chalcopyrite ZnGeAs2 in I-42d by hybrid DFT (HSE06) -> computed electronic band gap 1.0 eV [lab value: band gap = 1.15 eV (chalcopyrite, 300 K)]
TiTaN2 in Pmmn by hybrid DFT (HSE06) -> computed electronic band gap 0.0 eV
AgCd₂InS₂Se₂ in Fmm2 by rMS-RPBEl -> computed electronic band gap 0.7 eV
RbAgBr2 in R-3m by evGW0@r2SCAN -> computed electronic band gap 4.5 eV
C₅Si₂Ta₂Ti in P3m1, -1.5% (11-20) biaxial strain by r2SCAN+rVV10+SOC -> computed electronic band gap 0.0 eV
AgNi₂S₄V in P-42m, uniaxial strain ∥ [110]: +2.4%, transverse dimensions constant by optB86b-vdW -> computed electronic band gap 0.0 eV
HgTi in Pmma, lattice fixed to that of TiAu by DFT (PBEsol) -> computed electronic band gap 0.0 eV
GaV in Cmcm, +1.5% (001) biaxial strain by DFT (PBEsol) -> computed electronic band gap 0.0 eV [lab value: unstrained GaV (phase not stated): band gap = 0 eV (a metal, no gap)]
Au₂HfSe₅Sr₂ in C2/m by mTASK -> computed electronic band gap 0.8 eV
BaCsP in P4/nmm by hybrid DFT (HSE06) -> computed electronic band gap 1.6 eV
Ba₃O₇Ti₂ in Fmm2, pressure: 2.5 GPa by DFT (PBEsol) -> computed electronic band gap 2.1 eV
ordered Si₀.₅Ge₀.₁₂₅Sn₀.₃₇₅ in Cmm2 by DFT (PBEsol) -> computed electronic band gap 0.0 eV
CdIn₂S₄ in I4/m by DFT (PBEsol) -> computed electronic band gap 1.3 eV [lab value: CdIn2S4 (spinel, Fd-3m): band gap = 2.2 eV (298 K, indirect)]
F₆InSbV in P3, -1% (0001) biaxial strain by SCAN+rVV10 -> computed electronic band gap 1.3 eV
BeS₂SeTeZn₃ in Pmm2 by hybrid DFT (HSE06) -> computed electronic band gap 2.0 eV
SiGe in P-6m2 by DD-r2SCANH -> computed electronic band gap 1.0 eV [lab value: Si0.5Ge0.5 (alloy, amorphous): optical gap = 1.45 eV (film, hydrogenated a-Si,Ge:H, about 50 at.% Ge, glow discharge, Tauc plot)]
Cu in R-3m by DFT (r2SCAN) -> computed electronic band gap 0.0 eV [lab value: Cu (phase not stated): band gap = 0 eV (a metal, no gap)]
Ag₃Ca₂La in P4/mmm by DFT (r2SCAN) -> computed electronic band gap 0.0 eV
ordered In₀.₅Al₀.₅Bi in P-4m2 by hybrid DFT (HSE06) -> computed electronic band gap 0.0 eV
GaAl3As3Sb in P3m1, +2.4% biaxial strain in the (0001) plane, other dimensions held by B1WC -> computed electronic band gap 0.8 eV
ordered GaAlTe₁.₅S₁.₅ in Cm by HSE06+D3(BJ) -> computed electronic band gap 1.7 eV
Sn2Si3 in Imm2, at 4.5 GPa by HISS (remark: doubtful) -> computed electronic band gap 0.3 eV
Br₂HgI₂Na₂ in P1, lattice fixed to that of Ag₂HgBr₂I₂ by hybrid DFT (HSE06) -> computed electronic band gap 3.2 eV
AlNbNiRu in I-4m2 by rSCAN -> computed electronic band gap 0.0 eV